{"formula": "Hg3Sb2Br2", "sg": "P-1, no. 2", "xc": "r2SCAN", "r2SCAN band gap without spin-orbit coupling [eV]": 0.21}
{"formula": "C18H18N2", "sg": "P-1, no. 2", "xc": "r2SCAN", "r2SCAN band gap without spin-orbit coupling [eV]": 2.64}
{"formula": "Y4N2Te2Se", "sg": "C2/m, no. 12", "xc": "r2SCAN", "r2SCAN band gap without spin-orbit coupling [eV]": 0.73}
{"formula": "Cs2BaP2O7", "sg": "P21/c, no. 14", "xc": "r2SCAN", "r2SCAN band gap without spin-orbit coupling [eV]": 5.46}
{"formula": "C6HF3N4", "sg": "P212121, no. 19", "xc": "r2SCAN", "r2SCAN band gap without spin-orbit coupling [eV]": 3.60}
{"formula": "CsNa2LaCl6", "sg": "R3", "xc": "r2SCAN", "r2SCAN band gap without spin-orbit coupling [eV]": 4.97}
{"formula": "C11H12OS2", "sg": "P-1, no. 2", "xc": "r2SCAN", "r2SCAN band gap without spin-orbit coupling [eV]": 2.33}
{"formula": "Ca2PbI6", "sg": "R-3m, no. 166", "xc": "r2SCAN", "r2SCAN band gap without spin-orbit coupling [eV]": 2.98}
{"formula": "Rb2ZrBr4Cl2", "sg": "I4/mmm, no. 139", "xc": "r2SCAN", "r2SCAN band gap without spin-orbit coupling [eV]": 3.04}
{"formula": "BaCO3", "sg": "C2/c, no. 15", "xc": "r2SCAN", "r2SCAN band gap without spin-orbit coupling [eV]": 5.13}
{"formula": "SnF4", "sg": "Ccce, no. 68", "xc": "r2SCAN", "r2SCAN band gap without spin-orbit coupling [eV]": 4.16}
{"formula": "NaLu(CO3)2", "sg": "C2/c", "xc": "r2SCAN", "r2SCAN band gap without spin-orbit coupling [eV]": 5.33}